DFT results

abstraction reaction SiH₄ + Cl → SiH₃ + HCl in the gas phase | PW6B95-D3(BJ)//ωB97X-D3(BJ) | 298 K reaction enthalpy -47.9 kJ mol⁻¹
gas-phase dissociative electron attachment e⁻ + Hf(MeCp)(NMe2)3 → Hf(MeCp)(NMe2)2⁻ + NMe2 | PBE0-D3(BJ)//ωB97X-D3(BJ) (remark: not checked against measurements) | 0 K thermochemical threshold energy 3.70 eV
N_O-H complex near the amorphous Al₂O₃/bixbyite In₂O₃(001) interface, 0.1 Å inside the bixbyite In₂O₃ layer, measured from interface 1 | HSE06 (remark: one site in one model; includes a wider rearrangement of the stack; the passivant doesn't stay bonded at the defect; not checked against measurements) | hydrogen binding energy (positive when bound, relative to the free atom) for a charge-conserving reaction at q = +3 3.69 eV | hydrogen binding energy (positive when bound, relative to the free atom) for a charge-conserving reaction at q = +2 3.73 eV | hydrogen binding energy (positive when bound, relative to the free atom) for a charge-conserving reaction at q = +1 4.22 eV | binding energy relative to an isolated H atom (positive when bound) with the Fermi level at the valence band maximum of bixbyite In₂O₃ 4.85 eV
adsorbed HF on Si-terminated Mo₃Si(110) | rev-vdW-DF2 | ΔZPVE on adsorption 0.03 eV | sum of net atomic Bader charges over the adsorbate -0.08 e | adsorbate-induced work function change, one adsorbate per 1.35 nm² 0.18 eV | highest harmonic wavenumber of the adsorbate 3483 cm⁻¹
sulfur vacancy (V_S) close to the interface of single-layer MoS₂ with h-BN, 1.5 Å into the monolayer MoS2 from interface 1, total charge 0, reaction: the S vacancy + H2 → 2 H on its cations | HSE06+D3(BJ) (remark: one path at one site in one model; may include a change elsewhere in the stack; not checked against measurements) | IS energy referenced to the separated reactants, neutral site and gas-phase H₂ 0.29 eV | final-state energy on the reaction path, measured from the unreacted neutral site and isolated H₂ -0.58 eV
Co substituting for Al at the coincidence interface of CoAl(110) with Si-terminated 3C-SiC(111), Γ = 1/0.90 nm⁻² (antisite atoms), 8:11 surface-cell registry, azimuthal rotation 12.4°, SiC strained 3.1% and -3.3% | r2SCAN (remark: not checked against measurements; an idealized interface, with no sites tried inside the SiC; the host has moments that may be an artifact; the interface was relaxed in a higher electronic state) | surface segregation energy E_seg^surf relative to the antisite in bulk CoAl, antisite on the CoAl fracture surface (negative if bound) -0.40 eV
interstitial O near the interface of Si4O5N2 on Si(001), 0.5 Å into the Si from interface 2, bonded to 2 Si at charge 0, Fermi level at the VBM of Si, against O2 molecules | HSE06 (remark: one site in one model; not checked against measurements) | E_form(q = 0) -4.26 eV
Cl at 6.7 atoms per nm² sandwiched by CsCl-type RuSi(110) on either side, stacking from bottom to top, close-packed rows parallel | r2SCAN (remark: an idealized interface) | average QTAIM (Bader) charge of the interlayer Cl atoms -0.58 e | shortest Cl–Si interatomic distance 2.32 Å | shortest Cl–Ru interatomic distance 2.41 Å
reaction Mo((CH3)3CN)2(N(CH3)2)2(NH)* → Mo((CH3)3CN)2(HN(CH3)2)(N(CH3)2)N* on Mo/N-terminated β-Mo2N(001) | RPBE//rev-vdW-DF2 (remark: further bonds break past the saddle) | activation energy (Ea) relative to the adsorbed reactant state 1.23 eV
one Cl atom replacing one O atom in amorphous In-Zn oxide (In:Zn atomic ratio 1:1), where the host O had bonds of 1.95 Å to Zn and 2.05 and 2.11 Å to In, Fermi level at the bottom of the conduction band, with respect to 1/2 Cl₂ and 1/2 O₂ | r2SCAN (remark: a learned potential made the glass; not checked against measurements; one site in one model; in a larger cell the conduction band may take its electrons; includes a lasting rearrangement of the glass) | E_form, charge state -1 3.67 eV
wurtzite AlN with Zn on 12.5% of the cation sites and Si on 12.5% of the cation sites, stress-free, one quasi-random Al36Zn6Si6N48 cell | r2SCAN+rVV10 | average Born dynamical charge of N transverse to the c axis -2.54 e | mean Z*33 of N (3 ∥ c) -2.68 e
the gas-phase oxidative addition Ru(PhEt) + H2 → RuH2(PhEt), PhEt: ethylbenzene | ωB97X-D3(BJ) (ωB97X-V for some structures) | transition-state entropy at 298 K and 1 bar (relative to the separated reactants, triplet path, step 2 of 2) -104.0 J/(mol K) | zero-point contribution to the transition-state enthalpy (relative to the separated reactants, triplet path, step 2 of 2) 7.7 kJ/mol
the product complex of the gas-phase ligand exchange TiF4 + Al(CH3)2Cl → TiClF3 + Al(CH3)2F, singlet | ωB97M-V//ωB97X-D3(BJ) (remark: not checked against measurements) | ΔH(298 K) relative to separated reactants -97.3 kJ mol⁻¹
alpha-alumina, Fe_{Al} defect, charge +2, spin 3/2, about C3 symmetry, nucleus: Al with 6 O at 1.85 to 1.95 Å, 3.3 Å from the atom with the most spin, mean of 3 alike | HSE06 (remark: the isotropic part lacks core polarization) | ²⁷Al principal hyperfine constant Aii (smallest in magnitude) -0.01 MHz | principal ²⁷Al hyperfine coupling of second-largest magnitude -0.19 MHz | largest-magnitude principal value of the ²⁷Al hyperfine tensor 2.05 MHz
adsorbed CH₃C(CH₂)NH₂ on Si-terminated NiSi₂(111) | RPBE//rev-vdW-DF2 (remark: the same calculation in rev-vdW-DF2 missed its lab check) | adsorption energy E_ads (negative = bound) -0.35 eV | E_f [CH₄(g)/NH₃(g)/H₂(g) reference] 3.29 eV
AlN(101̄0) with NH₂ and H coadsorbed one per site on all first-layer Al and N atoms respectively, band of the N-H stretch of weakly hydrogen-bonded NH bonded to three Al (one mode per cell) at the reacting site before the step N-H* + Hf(NEtMe)4 → N-Hf(NEtMe)3* + HNEtMe, 0.9 nm² per periodic cell | r2SCAN+rVV10 | harmonic frequency ω 3293 cm⁻¹ | ω_harm (D in place of H) 2404 cm⁻¹
Pca2₁ HfO₂ with In on 12.5% and Ta on 12.5% of the cation sites, σ = 0, single SQS configuration, Hf₂₄In₄Ta₄O₆₄ | r2SCAN+rVV10 | mean Born effective charge on In atoms 3.66 e | mean Born effective charge on Hf atoms 5.23 e | mean Born effective charge on Ta atoms 6.20 e | mean Born effective charge on O atoms -2.58 e
cuprous oxide (#224), Va_{Cu} defect, charge -1, atom: Cu with 2 O at 1.84 Å, 3.0 Å from the defect | PBEsol ΔSCF on r2SCAN geometries (remark: such values missed their lab check, which had only other elements) | Cu 2p BE shift vs. pristine crystal -0.51 eV
fluorine substituting for oxygen in amorphous indium gallium zinc oxide (In:Ga:Zn = 3:2:1), O site, original bond lengths 1.97 Å (Ga) and 2.12, 2.19, 2.22 Å (In) | r2SCAN (remark: a learned potential made the glass; not checked against measurements; one site in one model) | O-vacancy filling reaction energy vs. ½F₂ (q_empty = 0, q_filled = +1, EF at CBM, favorable below zero) -5.13 eV | O-vacancy filling reaction energy vs. ½F₂ (q_empty = +2, q_filled = +1, EF at CBM, favorable below zero) -4.65 eV
silicon carbodiimide nitride (#41), Liᵢ defect | r2SCAN (remark: this charge state isn't settled) | shortest Li–N bond length, q = -1 1.93 Å | shortest Li–N bond length, q = -2 2.10 Å | shortest Li–N bond length, q = -3 2.10 Å
adsorbate-free Pt (111) facet, C atom (in CO; bonded to O, and to 3 Pt of the surface) of the adsorbed product of the step Mo(CO)6 → Mo(CO)5* + CO*, adsorbed at a surface density of 0.94 × 10¹⁴ per cm² | r2SCAN+rVV10 (remark: the program warned about the relaxation's electronic state; the product may have lower forms) | internuclear distance of the carbon-oxygen bond 1.18 Å | closest C–Pt contact distance to the surface 2.08 Å | longest C–Pt(surf) bond length 2.09 Å | perpendicular height above the outermost heavy atom of the adsorbate-free substrate 1.4 Å
H-terminated Si(100)-(2×1) (one H per dimer atom), band of the Ru-C stretch of CH bonded to two C and Ru (mixed with the motion of the slab's own bonds; Ru-Si stretch of Si bonded to Ru and four Si; the lower in wavenumber of 2 such; one mode per cell) at the reacting site after the step Si-H* + RuCp2 → Si-Ru(C5H5)* + CpH, 1.2 nm² per periodic cell | PBEsol (remark: not checked against measurements; the product may have lower forms; less sure, as it couples to atoms that were held) | IR intensity per cell with the field normal to the surface 0.3 km/mol
bare Ru(0001), reaction Ru(EtCp)2 → C14H17Ru* + H* (by C-H scission; Ru(EtCp)2 = bis(ethylcyclopentadienyl)ruthenium) at a full inhibitor layer of trimethoxy(propyl)silane (bound by Si(nPr)(OMe)3 → SiC6H15O3* + ½ H2; 1.9 per nm²), less one molecule per cell,, 1.57 nm² cell | r2SCAN+rVV10 (remark: not checked against measurements) | TS energy relative to separated reactants -1.17 eV | activation barrier from the adsorbed state 0.00 eV | inhibitor-induced shift in transition-state energy (inhibited minus uninhibited surface, each at its best site) 1.12 eV | reaction energy to the adsorbed products, relative to the separated reactants -1.94 eV
gas-phase dissociative ionization e⁻ + GeHMeCl2 → GeMeCl2⁺ + H + 2 e⁻ | PBE0-D3(BJ)//ωB97X-D3(BJ) (remark: not checked against measurements) | 0 K thermochemical threshold energy 10.94 eV